Simulation summary

According to r2SCAN meta-GGA, a-InGaZnO (In:Ga:Zn = 5:1:6) with one O atom replaced by N (O site, d(O–Zn) = 1.94, 1.97, 2.03 Å and d(O–In) = 2.10 Å in the defect-free cell) (remark: a learned potential made the glass; not checked against measurements, and a related check on crystals missed; a single hole may be bound too weakly; one site in one model) has a transition level below conduction band (+1/0) of 0.38 eV and a transition level above valence band (+1/0) of 0.64 eV.